amorphous oxide with a metal composition of In:Ga:Zn = 3:2:1, O atom (bonded to 2 In and 1 Ga at 1.81 to 2.14 Å), quenched, defect-free, sample ID 7 by r2SCAN (remark: such values missed their lab check; a learned potential made the glass) => oxygen-17 quadrupolar coupling C_Q 5.21 MHz, EFG asymmetry parameter η 0.26
Al(CH$_3$)Cl$_2$ adsorbate on Co(0001) by rev-vdW-DF2 (remark: this method missed its lab check; a bond is so stretched that an adsorbate may be little more than its pieces; some starts fell apart, so it may be short-lived) => binding energy to the surface (negative if bound) -1.84 eV, formation energy w.r.t. Al(s) + CH$_4$(g) + HCl(g) + H$_2$(g) -3.38 eV
wurtzite aluminium nitride (P6$_3$mc), Ge-N pair (Ge$_\text{Al}$–N$_\text{i}$), charge +1, spin 1/2, about Cs symmetry, nucleus: N with 4 Al at 1.85 to 1.91 Å, 3.64 Å from the atom with the most spin, mean of 2 alike by HSE06 => ¹⁴N A-tensor eigenvalue of smallest magnitude 2.42 MHz, ¹⁴N HFC principal value A$_{ii}$ (second largest in magnitude) 2.45 MHz, largest-magnitude principal component of the nitrogen-14 hyperfine interaction 6.90 MHz, part of the ¹⁴N hyperfine constant a$_{iso}$ due to core-electron spin polarization -1.30 MHz
NiAl (nickel monoaluminide) (Pm$\bar{3}$m), V_Al–I complex by PBEsol on rescaled r2SCAN geometries (remark: not checked against measurements; the lowest interstitial has a host atom off its site, which may take a high barrier to reach; the small cell strains the interstitial, raising its energy; the lone vacancy reconstructs, with one Ni atom moved from its own site to a site of Al) => log10 of the vacancy concentration per host atom required to trap 50% of the I at 100 °C -88.7, log10 of the vacancy concentration per host atom required to trap 50% of the I at 400 °C -48.1, log10 of the vacancy concentration per host atom required to trap 50% of the I at 800 °C -29.2
H$_2$O$_2$* → OOH* + H* on Rh(111) already carrying 3.0 × 10¹⁴ CH$_2$CHCH$_2$/cm², supercell area of 1.01 nm² by optB88-vdW//rev-vdW-DF2 (remark: the same calculation in rev-vdW-DF2 missed its lab check on clean surfaces' barriers; a reactant or product has no intact minimum; the clean surface's value is doubtful) => transition-state energy relative to that on the clean surface, both referenced to the gas phase 0.04 eV
(10$\bar{1}$0) face of GaN with no preadsorbed species, etch step *NH2 + *NH → *N + NH3(g) (NH3 forming from NH2 and a neighbouring NH; once the site has reacted with 3 HBr), cell area 0.99 nm² by r2SCAN+rVV10 => N-H distance at the transition state (a bond that the reaction forms) 1.32 Å, scissile N–H bond length in the transition structure 1.43 Å, N···Ga distance in the TS, shorter of the two bonds that break 2.00 Å, N-Ga distance at the TS (longer of the two bonds cleaved) 2.74 Å, ν$_{imag}$(TS) (lower bound) 1569 cm-1
amorphous oxide with a metal composition of In:Ga:Zn = 1:1:2, O atom (bonded to 2 In and 2 Zn; 2.90 Å from the defect) at an O vacancy holding one H (charge +1; as H on metal; the missing O was bonded to 2 In and 2 Zn; nearest metals Zn at 1.7 Å, In at 2.2 Å, In at 2.5 Å, Zn at 2.7 Å and Ga at 3.2 Å) by r2SCAN (remark: not checked against measurements; a learned potential made the glass; without the cell's charged background, about 0.2 eV higher per unit of positive charge; with the core hole its sign may differ) => initial-state ΔBE(O 1s) vs. the O mean in the defect-free film 0.37 eV, O 1s binding energy shift without final-state effects, relative to the same atom in the absence of the defect 0.32 eV
ordered AlSb$_{0.75}$As$_{0.25}$ (P$\bar{4}$3m), Pd at an interstitial site, atomically ordered alloy, growth limit most favourable to defect formation, palladium chemical potential of -1.36 eV measured from the element by r2SCAN+rVV10 with HSE06 band edges (remark: a lower state may be missing; not checked against measurements) => formation energy at the VBM for charge state +1 1.52 eV, formation energy at the VBM for charge state 0 1.76 eV, formation energy at the VBM for charge state -2 5.36 eV, defect formation energy with E$_F$ halfway between the VBM and CBM 1.76 eV